Calculated properties

Formula & Symmetry & System & Functional & Remark & Result \\
\hline
ordered CdS$_{0.5}$Se$_{0.5}$ & #160 & ε$_{biax}$ = +1.5% in the (0001) plane & Stillinger-Weber (force field) & - & lowest zone-centre optic mode frequency (negative when imaginary) 84.16 1/cm \\
MgZnO2 & R-3m & - & DFT (PBEsol) & - & lowest zone-centre optic mode frequency (negative when imaginary) 107.0 1/cm; mean clamped-ion dielectric constant 4.108; n$_{avg}$ (long-wavelength limit, mean over directions) 2.027; refractive index difference n$_e$ − n$_o$ -0.039 \\
AgC$_2$FeO$_6$ & #148 & -2% strain applied along the [0001] axis & DFT (PBE) & not the ground state & lowest zone-centre optic mode frequency (negative when imaginary) 97.60 1/cm \\
GeSb$_2$SeTe$_3$ & #44 & - & PET-OMat-S (machine-learned potential) & - & lowest zone-centre optic mode frequency (negative when imaginary) -101.7 1/cm \\